First-principles data

AM05 run on Ir3Pb (space group Pm-3m) (remark: doubtful) finished: mean magnitude of the group velocity on the Fermi surface = 2.450 10⁵ m/s
PW91 run on Sb₂SeTe₂, isolated sheet, biaxially strained in plane by +4.8% finished: E_vac − E_VBM = 5.36 eV
PBE run on monoclinic Ti₄Si₃Ge (space group P2/m) finished: density of states N(E) averaged over approximately E_F ± 0.2 eV = 0.544 states/eV per atom
PBE+D3(BJ) run on trigonal WMoS₃Te (space group P3m1), (0001) biaxial strain, ε_∥ = +3%, ε_⊥ = 0 finished: E_strained − E_unstrained = 25.38 meV atom⁻¹, average in-plane stress (tensile positive) = 6.917 GPa
PBE run on TaWS₂Se₂, isolated sheet, biaxially strained in plane by +1.5% finished: density of states N(E) averaged over approximately E_F ± 0.2 eV = 0.451 states/eV per atom
SCAN run on monoclinic Mg₄ZnS₂Te₃ (space group Cm), lattice parameters set to Cd₄ZnS₂Te₃ values finished: computed band gap = 1.56 eV
PBE run on cubic BaTiO₃ (space group Pm3̄m), under uniaxial strain of +1% in the [001] direction finished: electron effective mass = 0.62 m₀ [experiment: unstrained BaTiO3 (P4mm): electron mass = 6.5 m_e]
LDA run on rhombohedral Ge₃Si₃N₈ (space group R3), +2.25% (0001) biaxial strain finished: E_strained − E_unstrained = 16.56 meV atom⁻¹, average in-plane stress (tensile positive) = 11.40 GPa
Stillinger-Weber (force field) run on 10H-ZnS, (101̄0) biaxial strain, ε_∥ = +3%, ε_⊥ = 0 finished: E_strained − E_unstrained = 16.86 meV atom⁻¹, average in-plane stress (tensile positive) = 4.443 GPa
PBE run on rhombohedral HfZr (space group R3̄m) finished: elastic stiffness constant C13 = 57.68 GPa, elastic stiffness constant C33 = 173.4 GPa, elastic stiffness constant C44 = 33.33 GPa, Hill-averaged Poisson ratio = 0.323, longitudinal wave velocity of the polycrystalline aggregate = 3.892 km/s, polycrystalline transverse sound velocity = 1.990 km/s
PET-OMat-S+D3(BJ) (machine-learned potential) run on monoclinic Al₃BN₄ (space group Pm), at 8 gigapascals finished: average volume per atom = 8.9 Å3/atom
rSCAN run on tetragonal Zr₃Si₅C₈ (space group P4̄) finished: electron effective mass = 0.50 m₀
r2SCAN+rVV10 run on tetragonal Pb₂ScNbO₆ (space group P4/mmm), lattice parameters set to Ba₂ScNbO₆ values (remark: doubtful) finished: hole effective mass m_h* harmonically averaged over directions = 0.519 m₀
SevenNet-0 (machine-learned potential) run on hexagonal FeI₃O₉ (space group P6₃), under uniaxial strain of +0.8% in the [0001] direction (remark: not the ground state) finished: E_strained − E_unstrained = 0.078 meV atom⁻¹, uniaxial tensile stress (negative in compression) = 0.185 GPa
PBE run on rhombohedral Sc₂Pt₈GaSb (space group R3m) (remark: doubtful: it includes the strain energy of another functional's geometry) finished: enthalpy of formation = -0.57 eV atom⁻¹
CHGNet 0.3.0+D3(BJ) (machine-learned potential) run on tetragonal Pb₂ZrTiO₆ (space group P4mm), under uniaxial strain of -2% in the [001] direction finished: E_strained − E_unstrained = 1.700 meV atom⁻¹, uniaxial tensile stress (negative in compression) = -2.050 GPa
MS2 run on 2H-SnS2 (space group P-3m1) finished: computed min. direct gap = 2.185 eV [experiment: smallest direct gap = 2.88 eV (CdI2 type, single crystal, forbidden direct transitions, optical absorption)]
r2SCAN run on CuSbTeSe (space group R3m) (remark: doubtful: the gap is so narrow that the bands may be inverted) finished: hole effective mass m_h* harmonically averaged over directions = 0.206 m₀
r2SCAN run on rhombohedral BeHgS₂ (space group R3m) finished: average volume per atom = 19.7 Å3/atom
PET-OMat-S (machine-learned potential) run on rhombohedral ZrVWC₂ (space group R3m), +2.4% (0001) biaxial strain finished: average volume per atom = 12.7 Å3/atom
PBE run on LiScZn2O4 (space group P4/mmm) finished: density = 4.555 g/cm3, mean nearest-neighbour (NN) spacing = 2.083 angstrom, lattice parameter along the a axis = 3.873 angstrom, c = 5.993 angstrom, ⟨d⟩ from the Zn site to its 4 NNs = 1.960 angstrom
PET-OMat-S (machine-learned potential) run on cubic ReAg (space group Pm3̄m) finished: enthalpy of formation = 1.20 eV atom⁻¹
PBE run on tetragonal GeBiSbTe₄ (space group I4̄m2) finished: average volume per atom = 33.2 Å3/atom
PBEsol+D3(BJ) run on rhombohedral Ga₂Se₃ (space group R3̄c) (remark: doubtful: it includes the strain energy of another functional's geometry) finished: enthalpy of formation = -0.44 eV atom⁻¹ [experiment: Ga2Se3 (cubic, F-43m): formation enthalpy = -408.8 kJ/mol (298 K)]
PBE run on YLaAl2O6 (space group P-3m1) finished: electron effective mass = 0.40 m₀
PET-OMat-S (machine-learned potential) run on monoclinic IrPdNi₂Si₄ (space group Pm) (remark: without LO-TO splitting) finished: highest phonon wavenumber at q = 0 (without LO–TO splitting) = 444 1/cm
AM05 run on hexagonal NaBr (space group P6₃/mmc), starting from the P6̄2m structure finished: Debye temperature from elastic constants = 185.8 K [experiment: NaBr (phase not stated): Debye temperature = 225 K (calorimetric, near 0 K, from T^3 law)]
PET-MAD-S 1.6 (machine-learned potential) run on cubic Ga₄NSb₃ (space group P4̄3m) finished: average volume per atom = 23.5 Å3/atom
PBE run on Sn6Ge3Si (space group R3m), -0.8% biaxial strain in the (0001) plane finished: average volume per atom = 30.7 Å3/atom
PBE0 run on cubic TiSiO₄ (space group F4̄3m), lattice parameters set to HfSiO₄ values finished: computed min. direct gap = 5.840 eV
MACE-MPA-0 (machine-learned potential) run on monoclinic H₂CuSiO₄ (space group Pm) finished: enthalpy of formation = -1.60 eV atom⁻¹ [experiment: H2CuSiO4 (dioptase, R-3): formation enthalpy = -324.8 kcal/mol, or -1.761 eV/atom]
LDA run on WReSe4 (space group P-6m2), at 3 GPa finished: density of states N(E) averaged over approximately E_F ± 0.2 eV = 0.503 states/eV per atom